Relaxed structures from a DFT study of Hf on Si's site next to interstitial Na in SiO2 (P3221)

They can include metastable forms and reference structures, such as a clean host or a free molecule. Learned potentials proposed many of the starting structures, and made any amorphous part.

A periodic cell (HfNaO96Si47, charge -1), relaxed in HSE06:
145
Lattice="-12.2981 4.2602 0 -2.4596 -12.7805 0 7.3788 4.2602 10.8321" pbc="T T T"
Si -10.96 -2.01 0.009
Si -1.16 -2.009 0.035
Si -6.127 -2.16 0.127
Si -8.555 2.212 0.062
O -2.126 -6.131 0.443
O -4.499 -10.266 0.603
O -11.972 -6.015 0.582
O -7.057 -6.011 0.637
O -12.012 2.526 0.678
O -7.087 2.46 0.683
O -4.675 -1.909 0.767
O -9.55 -1.744 0.769
O -12.012 -2.708 0.988
O -9.522 -6.788 1.1
O -4.601 -6.766 1.146
O -4.544 1.941 1.088
O -2.092 -11.071 1.159
O -2.171 -2.497 1.201
O -9.551 1.778 1.244
O -7.124 -2.682 1.286
Si -10.977 -6.532 1.74
Si -1.123 -6.468 1.721
Si -3.543 -10.786 1.798
Si -6.038 -6.474 1.803
Si -5.98 2.076 1.777
Si -3.596 -2.259 1.921
Si -8.534 -2.235 1.91
Si -11.046 1.971 1.853
O -11.529 -7.904 2.374
O -1.74 -7.863 2.37
O -6.336 0.644 2.443
O -1.665 0.627 2.424
O -6.576 -7.824 2.495
O 0.76 -3.642 2.512
O -3.983 -3.629 2.669
O -9.133 -3.495 2.682
O -10.872 -5.446 2.921
O -5.979 -5.296 2.886
O -3.481 -9.703 2.968
O 1.387 -1.142 3.006
O -8.328 -0.999 2.972
O -3.56 -1.04 2.98
O -5.964 3.177 2.951
Si -7.522 -8.451 3.634
Si -2.614 -8.471 3.576
Hf -0.855 -4.541 3.598
Si -7.28 0.079 3.594
Si -2.639 0.127 3.61
Si -9.979 4.292 3.57
Si -10.063 -4.309 3.706
Si -5.079 -4.241 3.708
O -1.395 -2.701 4.102
Na -10.072 0.117 4.109
O -3.592 1.317 4.14
O -6.029 -3.006 4.165
O 1.41 1.175 4.235
O -8.209 1.263 4.216
O -3.655 -7.526 4.323
O -8.518 -7.355 4.257
O -2.3 -5.515 4.293
O 1.175 -7.587 4.396
O -1.594 -9.084 4.693
O -8.986 3.717 4.72
O -6.478 -0.549 4.823
O -4.186 3.727 4.842
O 0.512 -5.14 4.907
O -9.113 -4.908 4.856
O -1.789 -0.321 4.912
O -4.496 -4.895 5.031
Si -3.481 -6.208 5.333
Si -6.064 -1.998 5.412
Si -1.268 -1.781 5.382
Si -3.65 2.322 5.408
Si 1.319 2.324 5.369
Si -8.474 2.363 5.395
Si -8.563 -6.29 5.473
Si 1.105 -6.474 5.556
O -9.671 -1.864 6.035
O 0.25 -1.691 5.953
O -7.123 -6.061 6.105
O -4.647 -1.819 6.128
O -2.221 2.498 6.109
O 2.763 2.527 6.058
O -7.134 2.617 6.214
O 2.66 -2.541 6.327
O -4.624 -6.87 6.461
O -2.344 -6.179 6.549
O -7.157 -2.501 6.477
O -4.683 1.739 6.507
O 0.289 1.844 6.514
O -2.139 -2.354 6.622
O -7.116 5.973 6.619
O 0.236 -6.976 6.79
Si 1.246 -2.244 7.087
Si -5.992 -6.56 7.161
Si -8.591 -2.304 7.165
Si -1.153 2.001 7.204
Si 3.731 2.018 7.238
Si -3.595 -2.223 7.279
Si -6.066 2.018 7.275
Si -1.19 -6.654 7.491
O 0.737 -3.634 7.727
O -1.569 0.564 7.814
O -9.038 -3.682 7.86
O -6.619 0.629 7.868
O 3.17 0.656 7.878
O -4.1 4.895 7.917
O -4.007 -3.605 7.971
O 0.914 4.735 8.209
O -5.914 -5.402 8.304
O 3.798 -5.411 8.281
O 1.391 -1.169 8.276
O -3.565 -1.055 8.395
O -1.087 3.052 8.428
O 3.817 3.13 8.404
O -5.906 3.092 8.451
O -0.955 -5.49 8.59
Si 2.317 -8.525 9.034
Si -5.009 -4.301 9.021
Si -0.049 -4.244 9.005
Si -7.569 -0.043 8.988
Si -2.535 0.029 8.991
Si 2.274 -0.041 9.014
Si -5.005 4.273 9.083
Si -0.189 4.138 9.198
O 3.735 -3.207 9.613
O -0.991 -3.109 9.643
O -3.358 1.268 9.58
O 1.438 -7.334 9.663
O -5.976 -3.177 9.659
O 1.324 1.038 9.745
O -5.989 5.381 9.724
O -1.131 5.298 9.792
O 1.017 -4.757 10.109
O -6.644 -0.703 10.126
O 3.22 -0.697 10.129
O -4.121 -4.944 10.204
O -1.645 -0.624 10.169
O 5.682 3.618 10.203
O -4.084 3.67 10.264
O 0.635 3.476 10.417
Si 1.428 -6.166 10.775
Si 3.761 -2.075 10.771
Si -6.055 -2.04 10.797
Si -1.116 -2.004 10.805

A periodic cell (HfNaO96Si47, net moment 1 μB), relaxed in HSE06:
145
Lattice="-12.2981 4.2602 0 -2.4596 -12.7805 0 7.3788 4.2602 10.8321" pbc="T T T"
Si -6.111 -2.065 0.059
Si -1.091 -2.014 0.083
Si -8.504 2.289 0.078
Si -11.067 -2.001 0.196
O -2.174 -6.357 0.424
O -4.525 -10.174 0.63
O -12.02 -5.977 0.611
O -6.991 2.515 0.587
O -7.1 -6.019 0.666
O -4.667 -1.797 0.71
O -11.934 2.365 0.75
O -9.615 -1.723 0.837
O -9.567 -6.901 0.967
O -4.654 -6.846 1.121
O -4.509 1.912 1.089
O -2.151 -11.054 1.184
O -7.13 -2.505 1.234
O -2.172 -2.387 1.214
O -9.42 1.955 1.348
O -12.084 -2.502 1.35
Si -10.957 -6.537 1.688
Si -5.96 2.07 1.736
Si -3.615 -10.809 1.811
Si -1.362 -6.75 1.766
Si -6.072 -6.519 1.802
Si -8.533 -2.159 1.935
Si -3.624 -2.203 1.875
Si -10.909 2.072 1.969
O -1.771 -8.219 2.331
O -11.521 -7.853 2.398
O -6.375 0.638 2.358
O -1.777 0.59 2.365
O -6.608 -7.866 2.492
O -4.034 -3.626 2.508
O -9.045 -3.442 2.727
O -10.7 -5.452 2.831
O -5.945 -5.373 2.921
O -11.178 0.789 2.862
O -1.769 -5.781 2.963
O -3.631 -1.068 3.026
O -8.357 -0.944 3.006
O 1.314 -0.928 2.985
O -5.971 3.127 2.951
O -3.584 -9.835 3.097
Hf -0.628 -4.288 3.503
Si -2.655 -8.629 3.625
Si -7.543 -8.499 3.635
Si -4.994 -4.283 3.621
Si -7.261 0.105 3.57
Si -2.694 0.11 3.609
Si -9.969 4.391 3.609
Si -9.941 -4.35 3.693
O -3.614 -7.482 4.231
O -1.557 -2.711 4.185
O -3.644 1.293 4.162
O -8.537 -7.414 4.276
O -5.913 -3.123 4.252
O -8.118 1.299 4.26
O 1.461 1.262 4.337
O -11.091 -3.556 4.465
Na -9.913 0.044 4.571
O 0.587 -5.33 4.732
O -6.421 -0.595 4.735
O -8.967 3.756 4.713
O -4.134 -4.965 4.799
O -8.948 -4.936 4.812
O -4.186 3.716 4.846
O -1.711 -9.095 4.854
O -1.796 -0.297 4.899
Si -3.622 -6.37 5.399
Si -6.012 -2.006 5.4
Si -1.311 -1.749 5.429
Si -3.673 2.304 5.42
Si -8.437 2.419 5.396
Si 1.136 -6.594 5.498
Si -8.536 -6.334 5.473
Si 1.278 2.326 5.528
O 0.235 -1.685 5.929
O -9.648 -1.948 6.006
O -7.081 -6.171 6.125
O -2.162 -6.141 6.051
O -4.62 -1.75 6.141
O -2.232 2.517 6.095
O 2.693 2.587 6.247
O 2.673 -2.494 6.302
O -7.124 2.689 6.255
O -7.118 -2.5 6.456
O -4.69 1.752 6.55
O -4.606 -6.857 6.587
O 0.224 1.785 6.63
O -7.131 6.004 6.604
O -2.139 -2.253 6.727
O 0.249 -6.989 6.774
Si -8.561 -2.361 7.138
Si 1.253 -2.211 7.061
Si -6.036 -6.597 7.274
Si -1.221 -6.578 7.285
Si -3.623 -2.178 7.329
Si -6.083 2.027 7.302
Si -1.243 2.017 7.263
Si 3.754 2.019 7.317
O 0.786 -3.631 7.663
O -8.977 -3.745 7.837
O -4.078 -3.602 7.919
O -6.661 0.628 7.85
O 3.224 0.628 7.919
O -1.791 0.656 7.922
O -1.822 -7.871 8.005
O -4.073 4.846 8.016
O 3.794 -5.463 8.252
O -1.09 -5.358 8.331
O 1.384 -1.146 8.261
O -5.936 -5.408 8.357
O -1.192 3.115 8.445
O -3.662 -1.078 8.51
O -5.924 3.068 8.51
O 3.92 3.072 8.522
Si -0.08 -4.237 8.889
Si -5.028 -4.271 9.038
Si -7.607 -0.072 8.959
Si 2.283 -0.048 9.032
Si 2.439 -8.558 9.076
Si -2.673 0.039 9.124
Si -0.259 4.222 9.14
Si -5.037 4.242 9.161
O -0.946 -3.058 9.549
O 3.647 -3.257 9.551
O 1.541 -7.376 9.688
O -5.999 -3.17 9.695
O 1.345 1.039 9.763
O -6.005 5.383 9.753
O -3.57 1.149 9.861
O -1.182 5.32 9.866
O 0.911 -4.856 10.004
O -6.689 -0.697 10.125
O 3.211 -0.746 10.145
O -4.084 -4.892 10.182
O -1.667 -0.614 10.204
O 0.731 3.551 10.219
O 5.878 3.646 10.218
O -4.158 3.642 10.364
Si 3.691 -2.162 10.735
Si 1.432 -6.18 10.756
Si -6.102 -2.024 10.827
Si -1.125 -2.021 10.762

A periodic cell (HfNaO96Si47, charge +1), relaxed in HSE06:
145
Lattice="-12.2981 4.2602 0 -2.4596 -12.7805 0 7.3788 4.2602 10.8321" pbc="T T T"
Si -13.463 -6.295 0.017
Si -11.009 -2.008 0.03
Si -6.036 -2 0.05
O -2.237 -6.545 0.38
O -4.612 -10.265 0.618
O -7.119 -6.026 0.613
Na -2.368 -4.329 0.578
O -6.993 2.528 0.62
O -11.88 2.737 0.576
O -12.023 -6.016 0.674
O -9.569 -1.778 0.691
O -4.607 -1.657 0.731
O -4.725 -7.005 1.044
O -9.562 -6.785 1.146
O -4.581 1.745 1.138
O -2.182 -11.05 1.169
O -12.032 -2.567 1.156
O -7.078 -2.458 1.186
O -2.084 -2.217 1.194
O -9.451 1.877 1.155
Si -1.259 -6.813 1.655
Si -6.103 -6.541 1.749
Si -10.923 2.114 1.731
Si -3.641 -10.793 1.794
Si -11.002 -6.525 1.813
Si -8.534 -2.243 1.837
Si -6.028 2.004 1.803
Si -3.563 -2.062 1.878
O -11.548 0.714 2.194
O -3.893 -3.579 2.37
O -6.578 0.63 2.44
O -1.736 0.617 2.437
O -1.631 -8.141 2.452
O -11.53 -7.895 2.467
O -6.666 -7.82 2.519
O -9.022 -3.623 2.505
O -1.498 -5.511 2.579
O -5.806 -5.341 2.778
O -3.594 -9.726 3.004
O -10.898 -5.407 2.964
O -8.482 -1.094 2.963
O 1.395 -1.149 2.997
O -5.962 3.101 2.985
O -3.568 -1.051 3.11
Si -4.886 -4.242 3.491
Si -2.617 -8.626 3.644
Si -9.982 -4.27 3.628
Hf -0.377 -4.26 3.573
Si -7.513 0.018 3.607
Si -9.979 4.263 3.641
Si -7.581 -8.487 3.659
Si -2.641 0.145 3.686
O -5.803 -3.07 4.084
O -3.51 -7.415 4.215
O -3.602 1.304 4.239
O -8.576 -7.391 4.287
O -10.963 -3.158 4.259
O -1.399 -2.819 4.306
O 1.364 1.116 4.299
O -8.417 1.164 4.279
O -4.006 -4.9 4.669
O -1.715 -9.197 4.845
O -9.068 -4.884 4.807
O -6.597 -0.658 4.751
O -9.035 3.657 4.795
O 0.757 -4.968 4.937
O -1.717 -0.339 4.919
O -4.174 3.755 4.851
Si -6.013 -2.045 5.312
Si -8.571 -6.272 5.45
Si -3.56 -6.287 5.366
Si -8.535 2.272 5.441
Si 1.329 -6.358 5.479
Si -1.245 -1.765 5.51
Si 1.277 2.205 5.482
Si -3.642 2.364 5.458
O -7.084 -6.071 6.04
O -2.078 -6.072 5.983
O -9.471 -1.859 5.998
O -4.62 -1.726 6.047
O 0.28 -1.704 6.028
O 2.726 2.44 6.142
O -7.109 2.531 6.137
O -2.174 2.558 6.088
O -7.026 -2.74 6.36
O -4.594 -6.716 6.528
O 2.716 -2.496 6.558
O 0.261 1.707 6.63
O -4.627 1.845 6.625
O -7.082 6.034 6.647
O 0.353 -6.888 6.655
O -2.151 -2.272 6.737
Si -8.435 -2.444 7.073
Si -1.13 -6.576 7.208
Si -6.046 -6.495 7.195
Si 1.26 -2.248 7.192
Si -1.201 1.988 7.244
Si -3.665 -2.175 7.263
Si 3.755 1.973 7.286
Si -6.079 2.064 7.28
O -9.07 -3.771 7.722
O -1.724 -7.932 7.83
O -4.134 -3.599 7.832
O 0.723 -3.621 7.83
O -1.758 0.608 7.856
O -6.56 0.676 7.931
O -4.09 4.937 7.932
O 3.293 0.578 7.951
O -8.227 -1.369 8.239
O -5.977 -5.368 8.34
O -1.091 -5.432 8.344
O -3.708 -1.081 8.445
O 1.338 -1.138 8.371
O -1.11 3.084 8.426
O -6.013 3.214 8.425
O 3.815 3.083 8.46
Si -7.5 -0.141 8.943
Si 2.309 -8.5 8.957
Si -5.027 -4.251 9.002
Si -0.182 -4.271 8.997
Si -2.678 0.007 9.036
Si -0.144 4.221 9.026
Si 2.332 -0.087 9.055
Si -5.029 4.314 9.072
O 3.601 -3.442 9.472
O 1.414 -7.331 9.599
O -5.973 -3.153 9.696
O -1.126 -3.147 9.654
O -3.564 1.184 9.672
O -1.037 5.367 9.711
O 1.513 1.041 9.842
O -5.966 5.426 9.832
O -4.036 -4.879 10.103
O 3.284 -0.881 10.126
O 0.843 3.581 10.127
O 5.779 3.763 10.106
O 0.765 -4.876 10.158
O -6.623 -0.667 10.188
O -1.733 -0.644 10.168
O -4.166 3.646 10.255
Si 3.617 -2.384 10.659
Si 1.314 -6.248 10.795
Si -1.199 -2.023 10.806
Si 6.334 2.465 10.828
Si -1.064 6.551 10.804

A periodic cell (HfNaO96Si47, charge +1), relaxed in HSE06:
145
Lattice="-12.2981 4.2602 0 -2.4596 -12.7805 0 7.3788 4.2602 10.8321" pbc="T T T"
Si -6.04 -2.043 0.015
Si -1.106 -1.97 0.029
Si -10.987 -1.939 0.136
Si -8.514 2.232 0.067
O -2.141 -6.424 0.311
O -4.528 -10.238 0.571
O -12.017 -5.971 0.608
O -7.089 -6.04 0.638
O -4.579 -1.788 0.65
O -7.028 2.486 0.628
O -11.934 2.515 0.654
O -9.554 -1.672 0.823
O -9.565 -6.856 1.029
O -4.622 -6.83 1.091
O -4.519 1.893 1.08
O -2.137 -11.054 1.184
O -7.055 -2.46 1.206
O -2.081 -2.432 1.242
O -12.024 -2.451 1.272
O -9.468 1.803 1.296
Si -1.302 -6.757 1.638
Si -10.98 -6.523 1.715
Si -5.959 2.059 1.75
Si -3.613 -10.806 1.777
Si -6.051 -6.528 1.771
Si -3.574 -2.217 1.837
Si -10.957 2.054 1.846
Si -8.472 -2.173 1.9
O -1.69 -8.149 2.345
O -11.563 -7.858 2.392
O -6.349 0.62 2.378
O -1.738 0.599 2.379
O -6.567 -7.88 2.468
O -4.016 -3.634 2.457
O 0.825 -3.564 2.558
O -8.993 -3.504 2.617
O -1.666 -5.607 2.698
O -10.783 -5.419 2.865
O -5.925 -5.38 2.892
O -5.957 3.135 2.949
O -3.592 -9.763 3.007
O -3.569 -1.101 3.004
O 1.387 -1.104 3.022
O -8.323 -0.99 3.025
Si -2.624 -8.619 3.585
Si -7.517 -8.486 3.616
Si -9.951 -4.297 3.636
Si -4.976 -4.281 3.577
Hf -0.632 -4.305 3.621
Si -7.225 0.073 3.587
Si -2.666 0.096 3.602
Si -9.966 4.322 3.605
O -8.49 -7.363 4.229
O -3.532 -7.436 4.193
O -5.888 -3.123 4.218
O -3.615 1.266 4.171
O -11.035 -3.306 4.303
O 1.393 1.146 4.316
O -8.107 1.267 4.256
O -1.598 -2.886 4.445
Na -9.921 0.07 4.384
O -4.08 -4.942 4.744
O -8.939 3.728 4.707
O -1.696 -9.158 4.789
O -9.03 -4.891 4.812
O -6.381 -0.609 4.756
O -4.168 3.712 4.828
O 0.523 -5.168 4.928
O -1.757 -0.363 4.864
Si -8.531 -6.29 5.434
Si -3.596 -6.343 5.373
Si -5.989 -2.038 5.397
Si -3.653 2.304 5.411
Si -8.418 2.389 5.401
Si 1.163 -6.529 5.519
Si -1.309 -1.751 5.544
Si 1.277 2.261 5.474
O 0.259 -1.71 5.942
O -2.116 -6.098 5.997
O -9.635 -1.88 6.008
O -7.07 -6.098 6.075
O -2.204 2.513 6.078
O 2.724 2.524 6.127
O -4.6 -1.817 6.157
O 2.68 -2.532 6.286
O -7.11 2.665 6.259
O -7.119 -2.545 6.421
O -4.594 -6.818 6.545
O -4.664 1.753 6.544
O 0.248 1.768 6.617
O -7.095 6.006 6.577
O 0.253 -7.044 6.723
O -2.116 -2.164 6.87
Si -8.545 -2.361 7.124
Si 1.282 -2.235 7.079
Si -6.034 -6.551 7.223
Si -1.222 1.992 7.246
Si 3.763 2.001 7.244
Si -1.209 -6.594 7.251
Si -6.053 2.024 7.304
Si -3.635 -2.163 7.395
O 0.773 -3.632 7.692
O -9.022 -3.737 7.8
O -1.85 -7.894 7.91
O -6.623 0.63 7.868
O -1.774 0.618 7.877
O 3.245 0.614 7.865
O -4.026 -3.601 7.993
O -4.073 4.884 7.953
O 3.843 -5.485 8.247
O -5.928 -5.383 8.325
O -1.062 -5.398 8.317
O 1.416 -1.157 8.262
O -1.164 3.067 8.45
O 3.862 3.083 8.434
O -3.728 -1.028 8.538
O -5.884 3.081 8.499
Si -0.099 -4.247 8.909
Si 2.358 -8.545 9.015
Si -7.59 -0.073 8.954
Si 2.322 -0.045 9.002
Si -5.027 -4.278 9.061
Si -2.658 0.044 9.101
Si -0.226 4.199 9.095
Si -5.007 4.276 9.118
O 3.621 -3.273 9.501
O 1.458 -7.362 9.621
O -1.005 -3.106 9.583
O -6.001 -3.164 9.691
O 1.394 1.046 9.736
O -5.983 5.406 9.726
O -3.493 1.22 9.806
O -1.143 5.303 9.816
O 0.895 -4.847 10.027
O -6.693 -0.685 10.146
O 3.265 -0.737 10.108
O -4.138 -4.937 10.229
O -1.671 -0.632 10.182
O 0.807 3.57 10.161
O 5.757 3.656 10.193
O -4.106 3.712 10.332
Si 1.405 -6.198 10.733
Si 3.698 -2.175 10.678
Si -6.096 -2.019 10.823
Si -1.139 -2.031 10.773

A periodic cell (HfNaO96Si47, net moment 1 μB), relaxed in HSE06:
145
Lattice="-12.2981 4.2602 0 -2.4596 -12.7805 0 7.3788 4.2602 10.8321" pbc="T T T"
Si -13.457 -6.287 0.044
Si -10.999 -1.967 0.049
Si -6.03 -2.002 0.017
Si -1.028 -1.83 0.021
O -2.238 -6.565 0.288
Na -2.455 -4.3 0.479
O -4.589 -10.286 0.634
O -7.114 -6.027 0.616
O -6.955 2.519 0.603
O -11.862 2.645 0.608
O -12.015 -5.996 0.688
O -9.55 -1.757 0.702
O -4.591 -1.67 0.677
O -4.712 -6.981 1.059
O -12.049 -2.508 1.144
O -9.4 1.855 1.126
O -2.158 -11.041 1.212
O -9.559 -6.749 1.185
O -7.064 -2.458 1.159
O -2.094 -2.22 1.198
O -4.556 1.721 1.151
Si -1.286 -6.656 1.629
Si -10.879 1.987 1.742
Si -3.62 -10.778 1.827
Si -11.006 -6.493 1.844
Si -6.099 -6.537 1.757
Si -8.513 -2.245 1.833
Si -6.009 1.994 1.8
Si -3.578 -2.072 1.857
O -11.395 0.549 2.159
O -1.592 -5.251 2.315
O -3.968 -3.566 2.35
O -6.558 0.626 2.449
O -1.659 -7.972 2.467
O -11.527 -7.871 2.485
O -6.647 -7.831 2.518
O -8.995 -3.639 2.477
O -1.707 0.641 2.489
O -5.841 -5.34 2.796
O -3.568 -9.664 2.989
O -10.917 -5.36 2.983
O 1.447 -1.217 2.975
O -8.427 -1.122 2.981
O -5.957 3.104 2.971
O -3.594 -1.035 3.065
Si -4.915 -4.233 3.496
Si -2.594 -8.558 3.638
Hf -0.315 -4.331 3.603
Si -9.98 -4.216 3.625
Si -7.487 0.01 3.622
Si -9.979 4.225 3.627
Si -7.572 -8.492 3.654
Si -2.63 0.099 3.698
O -5.829 -3.06 4.097
O -10.892 -3.045 4.225
O -8.55 -7.379 4.28
O -3.519 -7.412 4.278
O 1.354 1.072 4.292
O -8.39 1.16 4.282
O -3.582 1.252 4.284
O -1.56 -3.09 4.5
O -4.061 -4.896 4.684
O -1.674 -9.206 4.79
O -9.078 -4.869 4.798
O -6.569 -0.643 4.78
O -9.025 3.645 4.79
O -4.183 3.721 4.845
O -1.718 -0.488 4.881
O 1.034 -4.7 5
Si -5.991 -2.039 5.333
Si -8.573 -6.252 5.436
Si -3.58 -6.258 5.398
Si 1.37 -6.197 5.42
Si 1.278 2.193 5.447
Si -8.532 2.262 5.444
Si -1.284 -1.912 5.529
Si -3.649 2.34 5.472
O -7.098 -6.025 6.045
O -9.417 -1.889 5.999
O 0.266 -1.797 5.981
O -4.577 -1.729 6.037
O -2.133 -6.022 6.059
O 2.719 2.428 6.131
O -7.105 2.529 6.143
O -2.185 2.561 6.097
O -6.975 -2.731 6.409
O -4.622 -6.702 6.549
O 0.366 -6.758 6.578
O 2.731 -2.492 6.575
O 0.251 1.709 6.592
O -4.636 1.829 6.642
O -7.087 6.03 6.621
O -2.128 -2.215 6.874
Si -8.412 -2.465 7.085
Si -6.071 -6.47 7.203
Si -1.099 -6.537 7.193
Si 1.248 -2.276 7.161
Si -1.194 1.997 7.239
Si -3.667 -2.146 7.302
Si 3.755 1.971 7.272
Si -6.09 2.052 7.294
O -9.026 -3.804 7.735
O -1.631 -7.934 7.806
O -4.162 -3.567 7.858
O 0.742 -3.617 7.885
O -1.761 0.634 7.874
O 3.296 0.576 7.938
O -6.591 0.67 7.944
O -4.139 4.955 7.902
O -8.226 -1.405 8.271
O 1.292 -1.108 8.293
O -5.987 -5.363 8.369
O -1.068 -5.443 8.381
O -1.067 3.115 8.394
O -6.014 3.2 8.438
O -3.758 -1.032 8.466
O 3.837 3.076 8.451
Si 2.347 -8.524 8.967
Si -0.166 -4.282 9.033
Si -5.032 -4.246 9.027
Si -7.521 -0.159 8.961
Si 2.299 -0.095 9.008
Si -2.685 0.025 9.049
Si -0.089 4.246 8.986
Si -5.033 4.314 9.067
O 3.553 -3.487 9.476
O 1.452 -7.353 9.61
O -5.978 -3.165 9.744
O -1.127 -3.182 9.71
O -3.542 1.204 9.705
O -0.981 5.404 9.652
O 1.493 1.044 9.797
O -5.982 5.409 9.83
O -4.013 -4.869 10.104
O 3.224 -0.915 10.078
O 0.861 3.593 10.112
O 5.814 3.735 10.118
O 0.788 -4.896 10.187
O -6.632 -0.676 10.201
O -1.732 -0.663 10.153
O -4.107 3.676 10.209
Si 3.604 -2.399 10.639
Si 1.341 -6.271 10.808
Si -1.202 -2.025 10.825
Si -1.03 6.553 10.782

A periodic cell (HfNaO96Si47, charge -1), relaxed in HSE06:
145
Lattice="-12.2981 4.2602 0 -2.4596 -12.7805 0 7.3788 4.2602 10.8321" pbc="T T T"
Si -13.485 -6.275 0.044
Si -8.517 -6.272 0.046
Si -3.614 -6.296 0.028
Si -5.964 -1.973 0.018
Si -8.592 2.207 0.079
Si -11.031 -1.951 0.153
O -12.052 2.684 0.488
O -2.135 -6.181 0.631
O -4.623 -10.362 0.666
O -12.033 -5.999 0.692
O -7.082 -6.044 0.724
O -2.355 -2.36 0.726
O -4.647 -1.691 0.813
O -7.185 2.46 0.804
O -9.646 -1.607 0.942
O -7.163 -2.566 0.951
O -4.657 1.836 1.1
O -2.176 -11.062 1.199
O -9.562 -6.739 1.18
O -4.624 -6.75 1.203
O -9.677 1.676 1.165
O -12.031 -2.512 1.28
Si -11.161 2.124 1.683
Si -3.646 -10.893 1.842
Si -11.005 -6.481 1.836
Si -8.462 -2.314 1.808
Si -6.053 2.002 1.85
Si -1.247 -6.736 1.863
Si -6.075 -6.566 1.868
Si -3.498 -2.349 1.941
O -4.517 -3.655 2.247
O -1.737 -8.215 2.31
O 0.478 -3.434 2.336
O -6.57 -7.987 2.452
O -11.499 -7.857 2.493
O -9.003 -3.677 2.453
O -1.662 0.494 2.469
O -6.457 0.592 2.506
O 1.333 -1.052 2.855
O -3.615 -9.811 3.046
O -10.91 -5.364 2.996
O -2.321 -3.032 2.98
O -8.178 -1.268 3.028
O -3.7 -1.037 2.959
O -5.98 3.087 3.037
O -6.053 -5.537 3.106
Na -10.073 -0.16 3.112
O -1.389 -5.836 3.155
Si -2.618 -8.672 3.59
Si -9.943 -4.251 3.641
Si -5.086 -4.32 3.571
Si -9.982 4.23 3.595
Si -7.492 -8.547 3.651
Hf -0.868 -3.995 3.677
Si -7.275 -0.092 3.687
Si -2.642 -0.067 3.652
O -3.487 1.192 4.244
O -3.496 -7.496 4.252
O -8.419 -7.38 4.257
O -10.828 -3.079 4.28
O -8.356 0.957 4.313
O 1.399 1.043 4.348
O -5.961 -3.249 4.41
O -3.989 -4.935 4.606
O -9.016 3.474 4.64
O -1.644 -9.23 4.749
O 0.759 -4.852 4.747
O -8.991 -4.887 4.774
O -6.357 -0.671 4.848
O -4.125 3.646 4.845
O -1.754 -0.649 4.862
Si -3.533 -6.298 5.328
Si -8.484 -6.268 5.423
Si 1.302 -6.178 5.413
Si -8.502 2.166 5.41
Si -3.58 2.247 5.441
Si -5.964 -2.091 5.516
Si -1.11 -2.027 5.53
Si 1.315 2.2 5.459
O -2.096 -6.004 6.016
O -9.5 -1.622 5.99
O -7.045 -6.067 6.105
O 2.776 2.45 6.077
O -7.064 2.452 6.068
O -2.151 2.517 6.127
O -4.536 -1.874 6.197
O 0.328 -1.509 6.192
O -4.549 -6.715 6.511
O 2.749 -2.518 6.548
O 0.35 -6.749 6.597
O -7.069 -2.47 6.624
O -4.603 1.703 6.573
O 0.307 1.763 6.634
O -7.049 6.026 6.562
O -2.036 -2.33 6.879
Si -5.977 -6.531 7.22
Si -1.117 -6.491 7.212
Si -8.557 -2.19 7.163
Si 1.324 -2.178 7.247
Si -6.04 1.992 7.234
Si 3.803 1.98 7.226
Si -1.144 2.015 7.278
Si -3.53 -2.217 7.407
O 3.089 -7.82 7.676
O 0.764 -3.568 7.847
O -1.68 -7.851 7.864
O 3.359 0.576 7.867
O -6.594 0.655 7.937
O -1.691 0.662 7.947
O -3.931 4.847 7.905
O -3.999 -3.613 8.063
O -5.907 3.158 8.335
O -5.907 -5.386 8.354
O -1.053 -5.372 8.372
O 3.817 -5.39 8.375
O -1.047 3.142 8.428
O 3.828 3.119 8.363
O 1.513 -1.162 8.484
O -3.618 -1.045 8.527
Si 2.276 -8.452 8.912
Si -0.116 -4.228 9.016
Si -4.976 4.287 9.009
Si -5.035 -4.263 9.104
Si -7.557 -0.003 9.055
Si -2.59 0.04 9.125
Si 2.438 0.011 9.071
Si -0.095 4.277 9.054
O -5.891 5.506 9.491
O 1.341 -7.358 9.627
O 1.543 1.203 9.649
O 3.767 -3.155 9.693
O -6 -3.132 9.715
O -1.062 -3.148 9.742
O -1.052 5.392 9.727
O -3.437 1.2 9.847
O 5.834 3.795 9.943
O 0.867 -4.855 10.136
O -6.64 -0.652 10.21
O -1.62 -0.627 10.223
O 3.361 -0.619 10.228
O 0.863 3.668 10.185
O -4.192 -4.92 10.311
O -4.178 3.655 10.271
Si 6.187 2.381 10.626
Si 1.315 -6.252 10.8
